- 180° domain wall on the (31-40) plane in wurtzite ZnO, an IDB* broken by a kink at every 3.5 cells, which steps forward by shifting these kinks along, with both directions across the polar axis strained by -3%: DFT-r2SCAN (remark: not checked against measurements) wall energy 224.3 mJ/m², barrier for the whole wall to move one step 95.5 mJ/m², change in polarization across the wall 196.0 μC/cm²
- the 180° domain wall on (010) in polar orthorhombic (Pca21) HfO2, with the tetragonal pattern reversed and the polar layers in register, which is locally Pbca, strained across the polar axis by +1.5% along a and 0% along b: r²SCAN+rVV10 (remark: not checked against measurements) wall energy -21.4 mJ/m², barrier for the whole wall to move one step (with oxygen staying in its cation tetrahedron) 699.7 mJ/m², field that removes the barrier for the whole wall to move at 0 K (with oxygen staying in its cation tetrahedron) 49 MV/cm, change in polarization across the wall (with oxygen staying in its cation tetrahedron) 102.2 μC/cm², expansion across the wall -4 pm
- 180° domain wall on the (10-10) plane in wurtzite Al0.870B0.130N, zigzag-type IDB*, one random solid-solution snapshot, N = 216 sites: r²SCAN on r²SCAN+rVV10 geometries (remark: not checked against measurements) wall energy 225 mJ/m², mean barrier for the wall to move one step, held flat 497 mJ/m²
- the 180° domain wall on (010) in polar orthorhombic (Pca21) Hf0.5Zr0.5O2, with the tetragonal pattern reversed and the polar layers in register, which is locally Pbca, cations ordered in planes that alternate along c, at -2% biaxial strain across the polar axis: LDA on r²SCAN+rVV10 geometries (remark: not checked against measurements) wall energy -65.6 mJ/m², barrier for the whole wall to move one step (with oxygen crossing the cation plane) 202.1 mJ/m²
- 180° domain wall on the (31-40) plane in wurtzite GaN, an IDB* broken by a kink at every 3.5 cells, which steps forward by shifting these kinks along, with both directions across the polar axis strained by -3%: LDA on r²SCAN+rVV10 geometries (remark: not checked against measurements) wall energy 462.3 mJ/m², barrier for the whole wall to move one step 204.7 mJ/m²
- the 180° domain wall on (100) in polar orthorhombic (Pca21) ZrO2, with the tetragonal pattern kept and the polar layers in register, strained across the polar axis by -1.5% along a and 0% along b: DFT-PBEsol (remark: not checked against measurements) wall energy 180.8 mJ/m², barrier for the whole wall to move one step (with oxygen staying in its cation tetrahedron) 62.8 mJ/m², change in polarization across the wall (with oxygen staying in its cation tetrahedron) 113.1 μC/cm²
- 180° domain wall on the (11-20) plane in wurtzite AlN, armchair-type inversion domain boundary, (0001) biaxial strain +3%: DFT-PBEsol (remark: not checked against measurements) wall energy 247.4 mJ/m², barrier for the whole wall to move one step 196.6 mJ/m², change in polarization across the wall 237.9 μC/cm²
- R3c LiNb0.500Ta0.500O3 with a 180° domain wall on (11-20), the Y wall, one random arrangement of 220 sites: r²SCAN+rVV10 (remark: not checked against measurements) wall energy 125 mJ/m², mean barrier for the wall to move one step, held flat 31 mJ/m²